Formula; Space group; Functional; Result
orthorhombic CY; Cmcm; WC; volume 16 Å³ per atom
rhombohedral Co6Nb4Ta3; R-3m; PBEsol; density of states within about 0.4 eV of the Fermi level 1.025 states/eV per atom